Ta₃C₂ [R3m]
functional: PBE
elastic constant C33: 467.4 GPa
elastic constant C44: 109.9 GPa
ν (Hill average): 0.286
longitudinal wave speed cL in a polycrystal: 5.556 km/s
polycrystalline transverse sound velocity: 3.042 km/s
Debye characteristic temperature from elastic data: 430.1 K

CdCl₂ [R3̄m], on the lattice of CdBr2
functional: PBE+D3(BJ)
elastic constant C33: 0.39 GPa
elastic constant C44: 1.93 GPa